Simulation summary

Au1 Gd1 Mg1 (P6̄2m) | DFT (r2SCAN) | stabilization energy of the lowest collinear or noncollinear state relative to the ferromagnet 22 meV per magnetic atom